| compound | system | theory | remark | result |
|---|---|---|---|---|
| wurtzite GaN with Zn on 4.17% of the cation sites and Ti on 4.17% of the cation sites | stress-free, one quasi-random Ga44Zn2Ti2N48 cell, single domain | DFT-HSE06 | not checked against measurements | stress-form piezoelectric constant (e33) 0.78 C/m2; stress-form piezoelectric constant (e31) -0.39 C/m2; stress-form piezoelectric constant (e15) -0.26 C/m2; piezoelectric stress constant e31,f of a clamped thin film -0.60 C/m2 |
| *SiH2CH3 → *CH3 + *SiH2 on the Si-terminated (111) facet of C54-TiSi2 | - | RPBE//rev-vdW-DF2 | not checked against measurements | reaction energy E_rxn, non-interacting separate adsorbates 0.34 eV |
| amorphous 10:1:1 indium-gallium-zinc oxide | O atom (bonded to 4 In at 2.10 to 2.45 Å), quenched sample no. 4, free of defects | HSE06 on r2SCAN geometries | such values missed their lab check; a learned potential made the glass | oxygen-17 quadrupolar coupling C_Q 2.66 MHz |
| Ir/Ir(111), single adatom at a B-type step with alternating Ir and Al edge atoms | - | transition-state theory on RPBE with r2SCAN+rVV10's prefactor | the same calculation in r2SCAN+rVV10 missed its lab check on barriers; the adatom is metastable, as it's lower once it enters or rearranges the surface; the added element's arrangement is assumed | terrace hopping rate per path at 25 °C 1.6e+07 s⁻¹; terrace hopping rate per path at 100 °C 1.7e+08 s⁻¹; terrace hopping rate per path at 250 °C 2.6e+09 s⁻¹; terrace hopping rate per path at 400 °C 1.2e+10 s⁻¹ |